DFT results

compound & symmetry & system & functional & result \\
\hline
S5Sc5Si & C2/m & point defect Lu_Sc (site 1 of 3), on 1 of 20 sublattice sites & PET-MAD-S 1.6 (machine-learned potential) & substitution energy E_sub -0.18 eV \\
CdHg4SSe4 & Imm2 & (010) facet, d_slab = 6.5 Å & LDA & ionisation energy 5.37 eV \\